Simulation summary

two-step thermal ALD cycle for Ru on Ru(10-15) (Ru(cymene)(chd) followed by NH3), doses: 10 Pa for 2 s then 100 Pa for 10 s, with 5 s purges, chd: 1,3-cyclohexadiene, cymene: p-cymene / a mean-field microkinetic model on RPBE//rev-vdW-DF2 (worse than guessing on published processes) (remark: this model missed its lab check; every site acts as a step edge in the model; the precursor already loosens a ligand as it lands; the model has no sink for the precursor's carbon, so any that stays limits growth; no growth of Ru, with solid C favoured; that may be false, as this functional puts deposition too far uphill; not yet steady) / net Ru growth per cycle (100 °C) 0.10 atoms/nm²
RuSi deposition on (110)-oriented, Ru/Si-terminated CsCl-type RuSi by thermal ALD with Ru3(CO)12 dosed before SiH3CH3, doses: 10 Pa for 2 s then 100 Pa for 10 s, with 5 s purges / a mean-field microkinetic model on rev-vdW-DF2 (worse than guessing on published processes) (remark: this model missed its lab check; growth from the precursor alone may be false; the model has no sink for the precursor's carbon, so any that stays limits growth; saturation is unsure, as dense layers rebuild the surface; unlimited, CVD-like growth from an endless supply of gas, off the film's composition, with solid C favoured; not yet steady) / net Ru growth per cycle (100 °C) 0.66 atoms/nm² / net Si growth per cycle (100 °C) 0.014 atoms/nm²